{"formula": "thorium germanate", "sg": "No. 141", "xc": "hybrid DFT (HSE06)", "calculated minimum direct band gap [eV]": 6.01, "crystallographic density D_x [g cm⁻³]": 7.13, "formation energy with respect to competing phases [meV/atom]": -33, "measured": "density 7.08 g/cm³ (zircon (β), directly measured density)"}